Computed values

triclinic Zr15WO32 (P1, no. 1) | r²SCAN (remark: the magnetic order is undecided) | max. atomic moment 0.90 μB | saturation magnetisation μ_0M_s 0.04 T | energetic preference for ferromagnetism over the lowest-lying alternative ordering 0.0 meV per magnetic atom
NdVO3 (Pnma) | r²SCAN (remark: 4f moments left out) | max. atomic moment 1.46 μB | saturation magnetisation μ_0M_s 0.00 T | energetic preference for ferromagnetism over the lowest-lying alternative ordering -35 meV per magnetic atom
ScVO3 (Ibca) | r²SCAN (remark: the magnetic order is undecided) | max. atomic moment 1.55 μB | saturation magnetisation μ_0M_s 0.42 T | energetic preference for ferromagnetism over the lowest-lying alternative ordering -2 meV per magnetic atom
monoclinic LiIrO4 (P2_1/c, no. 14) | r²SCAN | max. atomic moment 0.29 μB | saturation magnetisation μ_0M_s 0.00 T | magnitude of the spin polarization at the Fermi level 0.00 % | energetic preference for ferromagnetism over the lowest-lying alternative ordering -10 meV per magnetic atom